Calculated properties

Ga2BC2 (I4/mmm, No. 139) / PBEsol / formation energy 0.7 eV per atom
Hf2V2N3 (R3m, No. 160) / PBEsol / density of states within about 0.2 eV of the Fermi level 0.391 states/eV per atom